Computed values

ZrGeO4 in I41/amd
functional: HSE06+BSE
refractive index at 589 nm including excitonic effects: 2.100